Simulation summary

## ZrNb3 (Cmmm), +2.4% biaxial strain in the (001) plane
DFT (PBEsol) results
cell volume per atom: 18.7 Å³ per atom